Simulation summary

Compound	Case	Theory	Remark	Result
vacancy-compensated Sr-doped Pca2₁ HfO2, Sr on 6.25% of cation sites and vacancies on 3.12% of O sites	zero stress, one Hf30Sr2O62 SQS supercell, coherent switching, oxygen moving across the cation planes, Pbcm pathway	r2SCAN	not checked against measurements	transition-state energy for polarization switching, relative to the initial polar state 152.3 meV per formula unit; energy of the polarization-reversed state with respect to the starting state, for a fixed dopant arrangement 0.0 meV per formula unit; half of the polarisation reversal 2P_s along the c-axis 64.4 μC/cm2
wurtzite GaN with La on 8.33% of the cation sites	(0001) film at +2% biaxial strain, one quasi-random Ga44La4N48 cell, lowest unconstrained path found for polarization reversal in 48 formula units	r2SCAN	not checked against measurements	transition-state energy for polarization switching, relative to the initial polar state 77.1 meV per formula unit
P-doped wurtzite Al0.67Sc0.33N (8.33% anion substitution)	0 GPa, one Al32Sc16P4N44 quasirandom supercell, lowest of the unconstrained ferroelectric switching paths found, 48 formula units	LDA	not checked against measurements	transition-state energy for polarization switching, relative to the initial polar state 57.4 meV per formula unit
HfO2 (polar orthorhombic, No. 29) doped with Al on 12.5% of cation sites and F on 6.25% of anion sites	zero external stress, single Hf28Al4O60F4 SQS cell, concerted ferroelectric switching via tetragonal geometry	LDA	not checked against measurements; a more distorted form of the stress-free polar phase is lower; the tetragonal structure is distorted	transition-state energy for polarization switching, relative to the initial polar state 48.1 meV per formula unit; energy of the polarization-reversed state with respect to the starting state, for a fixed dopant arrangement 26.6 meV per formula unit; half of the polarisation reversal 2P_s along the c-axis 45.7 μC/cm2
Pca2₁ ZrO2 with Ge on 6.25% of cation sites, the dopants filling neighbouring cation planes one after another along b	uniform switching with interconversion of polar and spacer layers, Zr30Ge2O64 supercell, no external stress	r2SCAN	not checked against measurements	transition-state energy for polarization switching, relative to the initial polar state 3.0 meV per formula unit; energy of the polarization-reversed state with respect to the starting state, for a fixed dopant arrangement 0.1 meV per formula unit; half of the polarisation reversal 2P_s along the c-axis 39.2 μC/cm2
vacancy-compensated Mg-doped Pca2₁ ZrO2, Mg on 3.12% of cation sites and vacancies on 1.56% of O sites	(001) layer under equibiaxial strain of -2%, one Zr31MgO63 special quasi-random cell, domain-wall-free switching through Pbcm with oxygen displaced across the cation layers	PBEsol	not checked against measurements	transition-state energy for polarization switching, relative to the initial polar state 123.4 meV per formula unit; energy of the polarization-reversed state with respect to the starting state, for a fixed dopant arrangement -0.1 meV per formula unit; half of the polarisation reversal 2P_s along the c-axis 64.2 μC/cm2
(Ca, Zr)-codoped w-Al0.75Sc0.25N with Ca on 2.08% and Zr on 2.08% of cation sites	0 GPa, one Al34Sc12ZrCaN48 quasirandom supercell, lowest of the unconstrained ferroelectric switching paths found, 48 formula units	r2SCAN+rVV10	not checked against measurements	transition-state energy for polarization switching, relative to the initial polar state 73.7 meV per formula unit
gallium-doped wurtzite Zn0.67Mg0.33O (12.5% of the cation sites) with 6.25% compensating cation vacancies	0 GPa, one Zn23Mg16Ga6O48 quasirandom supercell, lowest of the unconstrained ferroelectric switching paths found, 48 formula units	r2SCAN+rVV10	not checked against measurements	transition-state energy for polarization switching, relative to the initial polar state 17.7 meV per formula unit
Sc-substituted wurtzite GaN (16.7% cation-site substitution)	(0001) epitaxial film, +1% biaxial strain, alloy modeled by one Ga40Sc8N48 SQS, polarization reversal of 48 formula units along the lowest path found without constraints	PBEsol	not checked against measurements	transition-state energy for polarization switching, relative to the initial polar state 92.4 meV per formula unit
polar orthorhombic (Pca21) Hf0.5Zr0.5O2 with Y on 6.25% of the cation sites and compensating vacancies on 1.56% of the O sites	(111) film at +1% biaxial strain, one quasi-random Hf15Zr15Y2O63 cell, lowest unconstrained path found for polarization reversal in 32 formula units	PBEsol	not checked against measurements	transition-state energy for polarization switching, relative to the initial polar state 31.1 meV per formula unit
polar orthorhombic Hf0.5Zr0.5O2 (space group 29) with a cation-site Ge fraction of 6.25%	(001) layer under equibiaxial strain of +1%, one Hf15Zr15Ge2O64 special quasi-random cell, domain-wall-free switching through Pbcm with oxygen displaced across the cation layers	LDA	not checked against measurements	transition-state energy for polarization switching, relative to the initial polar state 160.2 meV per formula unit; energy of the polarization-reversed state with respect to the starting state, for a fixed dopant arrangement 0.5 meV per formula unit; half of the polarisation reversal 2P_s along the c-axis 76.3 μC/cm2
Sc-substituted wurtzite AlN (33.3% cation-site substitution)	(0001) layer under equibiaxial strain of 0%, one Al32Sc16N48 special quasi-random cell, domain-wall-free polarity inversion through the h-BN-like layered structure	PBEsol	not checked against measurements	transition-state energy for polarization switching, relative to the initial polar state 185.4 meV per formula unit; energy of the polarization-reversed state with respect to the starting state, for a fixed dopant arrangement 1.3 meV per formula unit
vacancy-compensated Ba-doped Pca2₁ ZrO2, Ba on 3.12% of cation sites and vacancies on 1.56% of O sites	(001)-oriented film at +2% epitaxial strain, biaxial, one Zr31BaO63 special quasirandom structure, uniform switching through the t-phase	HSE06 on r2SCAN+rVV10 geometries	not checked against measurements; the tetragonal structure is no minimum here, so the path may pass by others	transition-state energy for polarization switching, relative to the initial polar state 28.1 meV per formula unit
vacancy-compensated Sc-doped Pca2₁ HfO2, Sc on 6.25% of cation sites and vacancies on 1.56% of O sites	(001) layer under equibiaxial strain of -3%, one Hf30Sc2O63 special quasi-random cell, domain-wall-free switching with interchange of spacer and polar sublayers	HSE06 on r2SCAN+rVV10 geometries	not checked against measurements	transition-state energy for polarization switching, relative to the initial polar state 67.5 meV per formula unit
Ga-substituted wurtzite Al0.67Sc0.33N (16.7% cation-site substitution)	(0001) epitaxial film, -2% biaxial strain, alloy modeled by one Al24Sc16Ga8N48 SQS, polarization reversal of 48 formula units along the lowest path found without constraints	r2SCAN+rVV10	not checked against measurements	transition-state energy for polarization switching, relative to the initial polar state 77.5 meV per formula unit
polar orthorhombic (Pca21) HfO2 with Al on 6.25% of the cation sites and F on 3.12% of the anion sites	stress-free, one quasi-random Hf30Al2O62F2 cell, uniform polarization reversal with oxygen crossing the cation planes, through Pbcm	r2SCAN+rVV10	not checked against measurements	transition-state energy for polarization switching, relative to the initial polar state 151.7 meV per formula unit; energy of the polarization-reversed state with respect to the starting state, for a fixed dopant arrangement 6.1 meV per formula unit; half of the polarisation reversal 2P_s along the c-axis 72.0 μC/cm2